Computed values

Crystal & Symmetry & Theory & Remark & Net magnetic moment [μB per atom] \\
\hline
Pd3Ga4 & R-3m & DFT-r2SCAN & - & 0.00 \\
YPtSi & Pnma & DFT-r2SCAN & - & 0.00 \\
β-Li$_{2}$SnO$_{3}$ & - & DFT-r2SCAN & - & 0.00 \\
BaSrSb & I4/mmm & DFT-r2SCAN & - & 0.00 \\
Tb$_{2}$Ni$_{2}$Cd & Cmmm & DFT-r2SCAN & 4f moments left out & 0.00 \\
SrScB$_{3}$O$_{7}$ & Cmme & DFT-r2SCAN & - & 0.00 \\
YSbF$_{8}$ & P-1 & r²SCAN+rVV10 & - & 0.00 \\
NaReN$_{2}$ & R3m & DFT-r2SCAN & - & 0.00 \\
Pr$_{2}$Co$_{2}$B$_{2}$Br & I4/mmm & DFT-r2SCAN & 4f moments left out & 0.00 \\
Sr$_{2}$NiNbO$_{6}$ & I4/m & DFT-r2SCAN & the magnetic order is undecided & 0.00 \\
BaIrF6 & R-3 & DFT-r2SCAN & the magnetic order is undecided & 0.12 \\
TbSc$_{2}$Ni$_{3}$Sb$_{3}$ & I-4m2 & DFT-r2SCAN & 4f moments left out & 0.00 \\